According to r2SCAN, CmFePO (P4/nmm, #129) has a mean Bader basin volume (Cm) of 17.7 Å³, a mean Bader basin volume (Fe) of 11.8 Å³, a mean Bader basin volume (P) of 21.9 Å³ and a mean Bader basin volume (O) of 11.9 Å³.
At the r2SCAN+rVV10 level, Na₅ICl₄ (I4/m, #87) shows a mean Bader basin volume (Na) of 9.4 Å³, a mean Bader basin volume (I) of 48.3 Å³ and a mean Bader basin volume (Cl) of 36.1 Å³.
According to r2SCAN+rVV10, TiSnS₂ (P3m1, #156) has a mean Bader basin volume (Ti) of 8.9 Å³, a mean Bader basin volume (Sn) of 27.3 Å³ and a mean Bader basin volume (S) of 23.2 Å³.
At the r2SCAN level, Sr4CaAg2 (P21/m) shows a mean Bader basin volume (Sr) of 30.3 Å³, a mean Bader basin volume (Ca) of 38.6 Å³ and a mean Bader basin volume (Ag) of 58.4 Å³.
According to r2SCAN, Ba₄Al₃Sn (Pmm2, #25) has a mean Bader basin volume (Ba) of 34.7 Å³, a mean Bader basin volume (Al) of 40.6 Å³ and a mean Bader basin volume (Sn) of 50.4 Å³.
According to r2SCAN+U, CeSBr3 (C2/m) has a mean Bader basin volume (Ce) of 19.3 Å³, a mean Bader basin volume (S) of 28.8 Å³ and a mean Bader basin volume (Br) of 35.5 Å³.
According to r2SCAN, Ta₄VMo₅ (P4/mmm, #123) has a mean Bader basin volume (Ta) of 15.4 Å³, a mean Bader basin volume (V) of 11.3 Å³ and a mean Bader basin volume (Mo) of 17.8 Å³.
At the r2SCAN+rVV10 level, SnIr2S5 (P2/m) shows a mean Bader basin volume (Sn) of 18.4 Å³, a mean Bader basin volume (Ir) of 16.1 Å³ and a mean Bader basin volume (S) of 20.9 Å³.